{"formula": "Rb2KCrI6", "sg": "R-3", "xc": "r2SCAN+U+rVV10 shifted to the HSE06 gap", "calculated onset above band gap [eV]": 0.19, "onset of direct absorption at 10 per μm [eV]": 2.39, "direct absorption at 589 nm [per μm]": 0.00, "efficiency of an ideal solar cell 0.5 μm thick by direct absorption [%]": 15.8}
{"formula": "Tl2CmP2S7", "sg": "C2/m, monoclinic", "xc": "r2SCAN+rVV10", "net moment [μB per formula unit]": 0.00}